Computed values

At the optB88-vdW level, TaVGa (space group Imma, orthorhombic) (biaxial ε∥ = +1%, (100) plane) shows an electronic density of states near the Fermi level (within about 0.2 eV) of 0.759 states/eV per atom. At the evGW0@r2SCAN level, ScZnAlO4 (space group Imma, orthorhombic) shows a computed VBM–CBM gap of 5.88 eV.